DFT results

* HfPtZn in Pnma, (101) surface: DFT (PBEsol) E_surf 1.63 J/m2
* KTa(PO4)2 in C2/m, #12: r2SCAN+rVV10 K0 39 GPa
* CaW53 in Pm-3m, no spin: DFT (r2SCAN) formation energy per atom 0.07 eV/atom
* Cu2MgSnTe4 in I-42m, #121: r2SCAN+rVV10 formation energy per atom -0.36 eV/atom
* BaYCuS3 in Cmcm, #63, (130)-oriented surface: DFT (r2SCAN) ionisation energy 4.01 eV
* Mg8GaIr7F48 in R-3, #148: DFT (r2SCAN) ρ_calc 5.27 g/cm3, decomposition energy ΔEd (compound minus competing phases) 4 meV/atom, cohesive energy Ec 4.25 eV/atom, DOS at EF 0.34 per eV per atom
* KBaAu2Sb2 in P-3m1, #164: DFT (r2SCAN) shear modulus μ 19 GPa, E 50 GPa
* ScNbN2 in P6_3/mmc, #194, (10-13)-oriented surface: DFT (r2SCAN) E_surf 2.61 J/m2
* Zr3WN6 in Ia-3, #206: r2SCAN+rVV10 net magnetization 0.00 μB/atom
* K2MgSnS4 in I-4, #82, (112)-oriented surface: DFT (r2SCAN) E_surf 0.44 J/m2
* La4Zn2N in C2/m, #12, (11-2)-oriented surface: DFT (r2SCAN) workfunction 2.91 eV
* Sc3CuSi2 in Pnma, #62, (001)-oriented surface: r2SCAN+rVV10 E_surf 1.67 J/m2
* BiCoO3 in Pnma, #62: r2SCAN+rVV10 net magnetization 0.00 μB/atom
* Cs2In7Sb in P4mm, #99: r2SCAN+rVV10 formation energy per atom -0.28 eV/atom
* Ga11Si36C36SbN12 in Cm, #8: DFT (r2SCAN) net magnetization 0.00 μB/atom
* Mg2FeIr5B2 in P4/mbm, (310) surface: DFT (r2SCAN) E_surf 2.37 J/m2